CsLi2Sb (space group P-3m1), (0001)-oriented surface | r2SCAN+rVV10 | work function 1.63 eV
LaIr2InN (space group Cmcm), (112) surface | DFT-r2SCAN | work function 3.84 eV
La2NSe (space group P4/nmm), (102) surface | DFT-r2SCAN | work function 2.59 eV
FeGa6Ni (space group Pmn21), (110)-oriented surface | r2SCAN+rVV10 | work function 4.34 eV
InZr (space group Cmcm), (010)-oriented surface | DFT-PBEsol | work function 4.63 eV
B2 GaRh (space group Pm-3m), (210)-oriented surface | DFT-r2SCAN | work function 4.59 eV
Ir2Os (space group P-3m1), (0001)-oriented surface | r2SCAN+rVV10 | work function 5.32 eV
CaLuSi2 (space group Pmmn), (001)-oriented surface | DFT-r2SCAN | work function 1.96 eV
CuLi2Zn (space group Fm-3m), (110)-oriented surface | DFT-r2SCAN | work function 3.40 eV
BCoCr (space group Pnma), (210)-oriented surface | DFT-r2SCAN | work function 4.82 eV
Ag4ScSn3Te8 (space group R-3m), (10-14)-oriented surface | DFT-r2SCAN | work function 4.76 eV
τ-AlMn (space group P4/mmm), (101)-oriented surface | DFT-r2SCAN | work function 4.66 eV
IrW (space group Pmma), (011)-oriented surface | DFT-r2SCAN | work function 4.97 eV
NaRb2 (space group P63/mmc), (20-21)-oriented surface | r2SCAN+rVV10 | work function 2.19 eV
Heusler AlRu2Ti (space group Fm-3m), (210)-oriented surface | DFT-r2SCAN | work function 4.13 eV
NiTh (space group Cmcm), (010)-oriented surface | DFT-r2SCAN | work function 2.72 eV
AlIn4Rh5 (space group C2/m), (100)-oriented surface | r2SCAN+rVV10 | work function 4.51 eV
Ge34Sb5 (space group P-1), (001)-oriented surface | r2SCAN+rVV10 | work function 4.73 eV
Hf3NiPt2 (space group Cmcm), (100)-oriented surface, NM calculation | DFT-r2SCAN | work function 4.03 eV
CaN3Zr2 (space group P-3m1), (01-13)-oriented surface | DFT-r2SCAN | work function 2.20 eV
NTa2 (space group P-3m1), (01-12)-oriented surface | DFT-r2SCAN | work function 4.09 eV
CoMo3Ti4 (space group R-3m), (11-20)-oriented surface | DFT-r2SCAN | work function 4.48 eV
Ga2MgNi (space group Cmcm), (010)-oriented surface, NM calculation | r2SCAN+rVV10 | work function 3.44 eV
Ta3Re4Al (space group I4/mmm), (116) surface | DFT-PBEsol | work function 4.52 eV